Computed values

PdNiBi2 [P-3m1], (11-20) surface, 4.2 Å film | PBE (remark: doubtful: it includes the strain energy of another functional's geometry) | surface formation energy: 0.62 J/m2
(001) HfNbO4 surface [P2_1/c, no. 14], 8.0 Å thick film | PBE | surface formation energy: 1.27 J/m2
(11-20) WC-type MoN surface, 4.3 Å thick film | r²SCAN (remark: doubtful: it includes the strain energy of another functional's geometry) | surface formation energy: 2.20 J/m2
(100) GeSiO4 surface [Pmn2_1, no. 31], 5.6 Å thick film | PBEsol | surface formation energy: 1.28 J/m2
Al2PAs [R3m], (11-20) surface, 4.0 Å film | PBE+D3(BJ) (remark: doubtful: it includes the strain energy of another functional's geometry) | surface formation energy: 0.84 J/m2
(010) In3GaSb4 surface [Cm, no. 8], 11.5 Å thick film | PET-MAD-S 1.6 (machine-learned potential) | surface formation energy: 0.47 J/m2
(11-20) InGaNAs surface [P3m1, no. 156], 7.4 Å thick film | PBE | surface formation energy: -0.19 J/m2
(001) tetragonal rutile SnO2 surface, 4.8 Å thick film | MACE-MPA-0 (machine-learned potential) | surface formation energy: 1.97 J/m2
(010) Pb6S5Se surface [C2/m, no. 12], 6.3 Å thick film | RPBE (remark: doubtful: it includes the strain energy of another functional's geometry) | surface formation energy: 0.41 J/m2
alpha-Ti [P63/mmc], (11-20) surface, 5.8 Å film | PBE (remark: doubtful: it includes the strain energy of another functional's geometry) | surface formation energy: 1.88 J/m2; vs measured: Ti (P63/mmc): mean surface energy = 1.7 J/m²
(100) Na2MgCl4 surface [Pbam, no. 55], 13.7 Å thick film | PBEsol+D3 (remark: doubtful: it includes the strain energy of another functional's geometry) | surface formation energy: 0.57 J/m2
Cd2STe [R3m], (11-20) surface, 4.4 Å film | LDA | surface formation energy: 0.31 J/m2